Simulation summary

clean Co(0001), reaction Ru(cymene)(chd) → Ru(cymene)* + chd* (Ru(cymene)(chd) = (1,3-cyclohexadiene)(p-cymene)ruthenium), 1.47 nm² cell by r²SCAN+rVV10 (remark: this method missed its lab check on barriers) => TS energy relative to separated reactants -0.44 eV
pristine (110) surface of NiAl, reaction Ru(dmbd)(CO)3 → C9H9O3Ru* + H* (by C-H scission; Ru(dmbd)(CO)3 = tricarbonyl(2,3-dimethylbutadiene)ruthenium), 0.92 nm² cell by r²SCAN+rVV10 (remark: this method missed its lab check on barriers; other bonds change too) => TS energy relative to separated reactants -0.62 eV
hydroxylated monoclinic ZrO2 (-111) surface with a bridging OH density of 4.5 nm⁻², reaction MoCl5 → MoCl4* + Cl* at a full inhibitor layer of acetylacetone (enol) (bound by Hacac + OH* → C5H7O2* + H2O; 3.0 per nm²), 1.33 nm² cell by HSE06-D3(BJ)//r²SCAN+rVV10 (remark: not checked against measurements; the inhibitors move aside, over an unknown barrier; the top may be a constrained point on the way into the layer) => TS energy relative to separated reactants 0.88 eV, shift of the transition-state energy by the inhibitor, inhibited less uninhibited surface, each at its best site 4.30 eV
amorphous HfO2 surface bearing 6.7 OH groups per nm², reaction O-H* + HfCl4 → O-HfCl3* + HCl at a full inhibitor layer of methanethiol (bound by MeSH + OH* → CH3S* + H2O; 3.3 per nm²), 1.19 nm² cell by ωB97M-V//r²SCAN+rVV10 (remark: not checked against measurements; one patch of a glass that a learned potential made) => TS energy relative to separated reactants -1.25 eV, surface reaction barrier starting from the adsorbed state 0.51 eV, shift of the transition-state energy by the inhibitor, inhibited less uninhibited surface, each at its best site 0.36 eV, reaction energy before product desorption, relative to the separated reactants -1.63 eV, overall reaction energy, separated reactants to separated products -1.26 eV
amorphous SiO2 surface bearing 4.1 OH groups per nm², reaction O-H* + Ru(tmm)(CO)3 → O-Ru(CO)3(tmm·H)* (Ru(tmm)(CO)3 = tricarbonyl(trimethylenemethane)ruthenium) at a full inhibitor layer of (dimethylamino)dimethyl(3,3,3-trifluoropropyl)silane (bound by SiMe2(C2H4CF3)(NMe2) + H* → SiC5H10F3* + C2H7N; 2.1 per nm²), 1.45 nm² cell by rev-vdW-DF2//r²SCAN+rVV10 (remark: not checked against measurements; from a constrained structure, not a true saddle; one patch of a glass that a learned potential made; the slab has a lower form) => TS energy relative to separated reactants 1.10 eV, surface reaction barrier starting from the adsorbed state 1.63 eV, shift of the transition-state energy by the inhibitor, inhibited less uninhibited surface, each at its best site 0.86 eV
clean NiSi(010) (Pnma setting, b the shortest axis), reaction Hf(NMe2)4 → Hf(NMe2)3* + NMe2* (Hf(NMe2)4 = tetrakis(dimethylamido)hafnium) at a full inhibitor layer of butanethiol (bound by BuSH → C4H9S* + H*; 4.4 per nm²), less one molecule per cell,, 1.13 nm² cell by rev-vdW-DF2//r²SCAN+rVV10 (remark: not checked against measurements; from a constrained structure, not a true saddle; the reference layer relaxed to a lower form; the slab has a lower form) => TS energy relative to separated reactants 3.15 eV, shift of the transition-state energy by the inhibitor, inhibited less uninhibited surface, each at its best site 5.18 eV
Cu2O(100) with 5.6 bridging OH per nm² (a model of copper's native oxide), carrying the product of Ru(cymene)(chd) → C16H21Ru* + H* (by C-H scission, and then H2O leaves to the gas, taking the surface's OH with it), reaction Ru(cymene)(C6H7)* + H2 → Ru(C6H7)(H2)* + cymene (with the co-reactant's H-H bond parted), 1.43 nm² cell by rev-vdW-DF2//r²SCAN+rVV10 (remark: not checked against measurements; a lower path may exist; from a constrained structure, not a true saddle; the precursor's own reaction is doubtful) => TS energy relative to separated reactants 1.44 eV
(0001)-oriented hexagonal La2O3 with a hydroxyl-terminated surface carrying 10.0 OH sites per nm², reaction MoF6 → MoF5* + F*, 1.20 nm² cell by r²SCAN+rVV10 (remark: this method missed its lab check on barriers; other bonds change too; the slab has a lower form; the surface has many forms, and lower ones may exist) => TS energy relative to separated reactants -2.76 eV
pristine (100) surface of TiN, reaction [C6H6N]* + Mo(CO)6 → [C6H6N]Mo(CO)5* + CO at a full inhibitor layer of aniline (bound by aniline → C6H6N* + ½ H2; 4.5 per nm²), 1.78 nm² cell by optB88-vdW//r²SCAN+rVV10 (remark: not checked against measurements; from a constrained structure, not a true saddle) => TS energy relative to separated reactants 4.87 eV, surface reaction barrier starting from the adsorbed state 5.30 eV
wurtzite CoO(0001) with 5.7 bridging OH per nm² (a model of cobalt's native oxide), reaction O-H* + Ru(tmm)(CO)3 → O-Ru(CO)3(tmm·H)* (Ru(tmm)(CO)3 = tricarbonyl(trimethylenemethane)ruthenium) at a full inhibitor layer of (dimethylamino)trimethylsilane (bound by SiMe3(NMe2) + H* → SiC3H9* + C2H7N; 2.8 per nm²), 1.40 nm² cell by rev-vdW-DF2//r²SCAN+rVV10 (remark: not checked against measurements; from a constrained structure, not a true saddle; this method nearly closes the oxide's gap) => TS energy relative to separated reactants 4.51 eV, surface reaction barrier starting from the adsorbed state 4.84 eV, shift of the transition-state energy by the inhibitor, inhibited less uninhibited surface, each at its best site 4.07 eV
clean Ru(0001), reaction MeSO3H → O3SMe* + H* (by O-H scission; MeSO3H = methanesulfonic acid), 1.01 nm² cell by optB88-vdW//r²SCAN+rVV10 (remark: r2SCAN+rVV10 missed its lab check on barriers) => TS energy relative to separated reactants -0.79 eV
clean Cu(110), reaction MoO2Cl2 → MoO2Cl* + Cl* at a full inhibitor layer of (dimethylamino)trimethylsilane (bound by SiMe3(NMe2) → SiC5H14N* + ½ H2; 1.9 per nm²), 1.08 nm² cell by rev-vdW-DF2//r²SCAN+rVV10 (remark: not checked against measurements; the top may be a constrained point on the way into the layer) => TS energy relative to separated reactants 0.16 eV
Si0.5Ge0.5(100) with Si–Ge dimers each carrying OH on the Si and H on the Ge, the OH alternating sides along the row, reaction O-H* + MoO2Cl2 → O-MoOCl2(OH)*, 1.22 nm² cell by optB88-vdW//r²SCAN+rVV10 (remark: r2SCAN+rVV10 missed its lab check on barriers; one random arrangement of the alloy) => TS energy relative to separated reactants -0.05 eV
disordered RuO2 layer on Ru(0001), with 3.8 OH per nm² (a model of ruthenium's native oxide), reaction Ru(tmm)(CO)3 → Ru(tmm)(CO)2* + CO (Ru(tmm)(CO)3 = tricarbonyl(trimethylenemethane)ruthenium) at a full inhibitor layer of pyridine (bound by pyridine → pyridine*; 1.9 per nm²), less one molecule per cell,, 1.57 nm² cell by rev-vdW-DF2//r²SCAN+rVV10 (remark: not checked against measurements; from a constrained structure, not a true saddle; its electronic state is in doubt; one patch of a glass that a learned potential made; the products lie above the transition state) => TS energy relative to separated reactants 0.25 eV, shift of the transition-state energy by the inhibitor, inhibited less uninhibited surface, each at its best site -0.34 eV
bare W(110), reaction MoO2(acac)2 → C10H13MoO6* + H* (by C-H scission; MoO2(acac)2 = bis(acetylacetonato)dioxomolybdenum) at a full inhibitor layer of butanethiol (bound by BuSH → C4H9S* + ½ H2; 6.1 per nm²), less one molecule per cell,, 1.48 nm² cell by rev-vdW-DF2//r²SCAN+rVV10 (remark: not checked against measurements; an unconfirmed saddle; the reference layer relaxed to a lower form) => TS energy relative to separated reactants 0.79 eV, surface reaction barrier starting from the adsorbed state 1.59 eV, shift of the transition-state energy by the inhibitor, inhibited less uninhibited surface, each at its best site 6.21 eV
amorphous Al2O3 surface bearing 7.2 OH groups per nm², reaction O-H* + MoO2(acac)2 → O-MoO2(acac)* + Hacac (MoO2(acac)2 = bis(acetylacetonato)dioxomolybdenum) at a full inhibitor layer of acetylacetone (enol) (bound by Hacac + OH* → C5H7O2* + H2O; 3.6 per nm²), 1.11 nm² cell by HSE06-D3(BJ)//r²SCAN+rVV10 (remark: not checked against measurements; one patch of a glass that a learned potential made; the slab has a lower form) => TS energy relative to separated reactants 1.84 eV, reaction energy before product desorption, relative to the separated reactants -0.14 eV, overall reaction energy, separated reactants to separated products 0.16 eV
native oxide of tungsten, modeled as amorphous WO3 with 4.1 OH per nm², reaction O-H* + HfCl4 → O-HfCl3* + HCl at a full inhibitor layer of trimethoxy(propyl)silane (bound by Si(nPr)(OMe)3 + H* → SiC5H13O2* + CH4O; 2.0 per nm²), 1.46 nm² cell by ωB97M-V//r²SCAN+rVV10 (remark: not checked against measurements; a higher saddle may lie on the way; an unconfirmed saddle; one patch of a glass that a learned potential made) => TS energy relative to separated reactants -0.06 eV, surface reaction barrier starting from the adsorbed state 1.04 eV, shift of the transition-state energy by the inhibitor, inhibited less uninhibited surface, each at its best site 0.65 eV
hydroxylated wurtzite ZnO(0001), with 5.6 bridging OH per nm², reaction O-[C3H9Si]* + Ru(EtCp)2 → O-Ru(EtCp)* + [C3H9Si]EtCp (Ru(EtCp)2 = bis(ethylcyclopentadienyl)ruthenium) at a full inhibitor layer of (dimethylamino)trimethylsilane (bound by SiMe3(NMe2) + H* → SiC3H9* + C2H7N; 2.8 per nm²), less one molecule per cell,, 1.44 nm² cell by HSE06-D3(BJ)//r²SCAN+rVV10 (remark: not checked against measurements; from a constrained structure, not a true saddle; the polar slab has an unscreened field) => TS energy relative to separated reactants 4.34 eV, surface reaction barrier starting from the adsorbed state 5.42 eV
amorphous TiO2 surface bearing 4.1 OH groups per nm², reaction Ru(acac)2(CO)2 → Ru(acac)2(CO)* + CO (Ru(acac)2(CO)2 = bis(acetylacetonato)dicarbonylruthenium), 1.46 nm² cell by rev-vdW-DF2//r²SCAN+rVV10 (remark: r2SCAN+rVV10 missed its lab check on barriers; one patch of a glass that a learned potential made) => TS energy relative to separated reactants 0.66 eV, largest Ea from a path minimum 1.84 eV
amorphous MoO3 with an OH density of 4.1 nm⁻², as a model of native Mo oxide, reaction Ru(EtCp)2 → C14H17Ru* + H* (by C-H scission; Ru(EtCp)2 = bis(ethylcyclopentadienyl)ruthenium) at a full inhibitor layer of bis(dimethylamino)dimethylsilane (bound by SiMe2(NMe2)2 + H* → SiC4H12N* + C2H7N; 2.0 per nm²), less one molecule per cell,, 1.46 nm² cell by r²SCAN+rVV10 (remark: not checked against measurements; from a constrained structure, not a true saddle; one patch of a glass that a learned potential made) => TS energy relative to separated reactants 0.13 eV, shift of the transition-state energy by the inhibitor, inhibited less uninhibited surface, each at its best site 0.07 eV
bare Pt(111), reaction [C4H10O3P]* + Ru(tmm)(CO)3 → [C4H10O3P]Ru(tmm)(CO)2* + CO (Ru(tmm)(CO)3 = tricarbonyl(trimethylenemethane)ruthenium) at a full inhibitor layer of butylphosphonic acid (bound by BuPO3H2 → PC4H10O3* + ½ H2; 4.8 per nm²), less one molecule per cell,, 1.67 nm² cell by optB88-vdW//r²SCAN+rVV10 (remark: not checked against measurements; from a constrained structure, not a true saddle; the reference layer relaxed to a lower form) => TS energy relative to separated reactants 0.96 eV, surface reaction barrier starting from the adsorbed state 1.86 eV
(2×1)-reconstructed Si(100) with each dimer capped by one OH and one H (OH groups all on the same side of the row), reaction O-H* + MoCl5 → O-MoCl4* + HCl at a full inhibitor layer of (dimethylamino)trimethylsilane (bound by SiMe3(NMe2) + H* → SiC3H9* + C2H7N; 3.4 per nm²), less one molecule per cell,, 1.18 nm² cell by optB88-vdW//r²SCAN+rVV10 (remark: not checked against measurements; its electronic state is in doubt) => TS energy relative to separated reactants 0.11 eV, shift of the transition-state energy by the inhibitor, inhibited less uninhibited surface, each at its best site 1.13 eV